DFT results

According to ωB97X-D3(BJ), the gas-phase protolysis CuCl + HCOOH → Cu(HCOO) + HCl has a Cu-O distance (new bond in the first product) of 2.08 Å, a Cu-O Mayer bond order (new bond in the first product) of 0.78, a Hirshfeld charge on the Cu in the first product of 0.48 e, a H-Cl distance (new bond in the second product) of 1.28 Å and a H-Cl Mayer bond order (new bond in the second product) of 0.99. At the ωB97X-D3(BJ) level, the transition state of the gas-phase silylation Cu(P(CH3)3)(acac) + SiH4 → Cu(P(CH3)3)(SiH3) + Hacac (singlet path; Hacac: acetylacetone (enol), acac: acetylacetonate) shows a Cu-O distance (breaking bond) of 1.98 Å, a Cu-O Mayer bond order (breaking bond) of 0.46, a H-Si distance (breaking bond) of 1.89 Å, a H-Si Mayer bond order (breaking bond) of 0.33, a Cu-Si distance (forming bond) of 2.35 Å and a Cu-Si Mayer bond order (forming bond) of 0.66. At the ωB97X-D3(BJ) level, the transition state of the gas-phase protolysis Cu(acac)2 + HCl → Cu(acac)Cl + Hacac (doublet path; Hacac: acetylacetone (enol), acac: acetylacetonate) shows a Cu-O distance (breaking bond) of 2.02 Å, a Cu-O Mayer bond order (breaking bond) of 0.62, a H-Cl distance (breaking bond) of 1.99 Å, a H-Cl Mayer bond order (breaking bond) of 0.23, a Cu-Cl distance (forming bond) of 2.43 Å and a Cu-Cl Mayer bond order (forming bond) of 0.50. According to ωB97X-D3(BJ), the gas-phase reaction Cu(acac)2 + AlH3 → CuH(acac) + AlH2(acac) (acac: acetylacetonate) has a Cu-O distance (reacting bond in the first reactant) of 1.92 Å, a Cu-O Mayer bond order (reacting bond in the first reactant) of 1.16, a Hirshfeld charge on the Cu in the first reactant of 0.65 e, a Al-H distance (reacting bond in the second reactant) of 1.59 Å, a Al-H Mayer bond order (reacting bond in the second reactant) of 0.95 and a Hirshfeld charge on the Al in the second reactant of 0.49 e. According to ωB97X-D3(BJ), the gas-phase silylation Cu(dmap)2 + SiH4 → Cu(SiH3)(dmap) + Hdmap (Hdmap: 1-dimethylamino-2-propanol, dmap: 1-dimethylamino-2-propoxide) has a Cu-O distance (reacting bond in the first reactant) of 1.88 Å, a Cu-O Mayer bond order (reacting bond in the first reactant) of 1.17, a Hirshfeld charge on the Cu in the first reactant of 0.57 e, a H-Si distance (reacting bond in the second reactant) of 1.48 Å and a H-Si Mayer bond order (reacting bond in the second reactant) of 0.96. At the ωB97X-D3(BJ) level, gaseous Cu(acac)⁺ (doublet, cation of: (acetylacetonato)copper) shows a Cu-O distance (center to ligand) of 1.807 Å and a O-Cu-O angle of 103 degrees. According to ωB97X-D3(BJ), the reactant complex of the gas-phase ligand exchange Cu(dmap)2 + SiH2Cl2 → Cu(dmap)Cl + SiH2ClOCH(CH2N(CH3)2)(CH3) (doublet; dmap: 1-dimethylamino-2-propoxide) has a Cu-O distance (bond that the reaction breaks) of 2.01 Å, a Cu-O Mayer bond order (bond that the reaction breaks) of 0.80, a Si-Cl distance (bond that the reaction breaks) of 2.13 Å, a Si-Cl Mayer bond order (bond that the reaction breaks) of 0.94, a Cu-Cl distance (bond that the reaction forms) of 2.66 Å and a Cu-Cl Mayer bond order (bond that the reaction forms) of 0.25.